Computed values

formula & symmetry & case & method & result \\
\hline
BiSbSiO$_{5}$ & Cm, #8 & - & hybrid DFT (HSE06) & computed band gap 3.73 eV \\
ZrNbMo & P3m1 & - & DFT (PBEsol) & volume per atom 17.9 Å³ per atom \\
V$_{2}$NbSi & Ama2, #40 & - & hybrid DFT (HSE06) & computed band gap 0.00 eV \\
InAg$_{2}$Ca & Fm$\bar{3}$m, #225 & at 4.5 GPa & DFT-LDA & lowest zone-centre optic mode frequency (negative when imaginary) 95.40 cm⁻¹ \\